First-principles data

Compound; Case; Method; Remark; d_O-Zn [angstrom]; d_O-Ga [angstrom]; d(O–Zr_ads) [angstrom]
a-InGaZnO4 (6.9 OH/nm²); "surface O atom (bonded to Zn and Ga, and to Zr of the adsorbate; 0.5 Å below the adsorbate-free surface's top heavy atom) beside reacted Zr(NEtMe)4 (turned into C12H33N4Zr (with H from the slab, on Ga and O)), coverage 0.43 per nm²"; r2SCAN+rVV10; "one small patch, and a learned potential made the glass; the surface is metastable, as it has a lower form; other products may be lower"; 1.88; 1.96; 2.08